crystal & symmetry & case & theory & remark & result \\
\hline
lanthanum iron aluminum oxide La2FeAlO6 & C2/m, No. 12 & - & MACE-MPA-0 (machine-learned potential) & - & shear modulus (Hill average) 68.90 GPa; Young's modulus (Hill average) 181.0 GPa; Poisson's ratio (Hill average) 0.314; longitudinal speed of sound in a polycrystal 6.303 km/s; transverse speed of sound in a polycrystal 3.284 km/s; elastic Debye temperature 479.6 K \\
NbWO5 & I4mm & at 8 GPa & PBEsol & - & density of states within about 0.2 eV of the Fermi level 0.251 states/eV per atom \\
Hf2SiN4 & Cc & on the lattice of Ge2SiN4 & PBE & - & mean distance to the nearest neighbour 1.904 Å; mean distance from the Hf site to its 4 nearest neighbours 2.119 Å \\
Pt3Cu intermetallic & Cmmm, No. 65 & on the lattice of Pt3Pd & PBEsol & - & density of states within about 0.2 eV of the Fermi level 0.888 states/eV per atom \\
Pd2SeTe & - & sheet, on the lattice of Ni2SeTe & PBE & - & density of states within about 0.2 eV of the Fermi level 0.793 states/eV per atom \\
Ca2TiSnO6 & P4/mmm & at 12 GPa & r2SCAN & doubtful & hole mass (harmonic mean over directions) 1.075 m_e \\
La3In4Cl & I4/mcm & - & PET-OMat-S (machine-learned potential) & - & elastic constant C44 36.97 GPa \\
GaSnSbSe4 & - & atomically thin sheet & HSE06 & - & theoretical band gap 0.67 eV \\
Na2PdC2 & P-3m1 & +2% biaxial strain in the (0001) plane & PBEsol & doubtful & mean electronic relative permittivity 7.898; long-wavelength refractive index (mean over directions) 2.810 \\
Si2CN4 & Aea2, No. 41 & +2% biaxial strain in the (001) plane & PBEsol & doubtful & mean electron mass 1.00 electron masses \\
ordered Zr0.5Hf0.5O2 & P-4m2, No. 115 & -2% biaxial strain in the (001) plane & PBEsol & - & lattice constant a 3.498 Å; lattice constant c 5.204 Å; density 8.704 g/cm³; mean distance to the nearest neighbour 2.047 Å; shortest distance from O to its first shell of neighbours 2.041 Å; longest distance from O to its first shell of neighbours 2.053 Å \\
Sr2MgGe2O7 & P-421m & +1% uniaxial strain along [001] & r2SCAN & doubtful & hole mass (harmonic mean over directions) 6.197 m_e \\